Simulation summary

W₂SeTe₃ [P3̄m1] by r²SCAN+rVV10 (remark: doubtful: it includes the strain energy of another functional's geometry) -> energy relative to the P3m1 order with 7% unlike pairs 1.106 meV/atom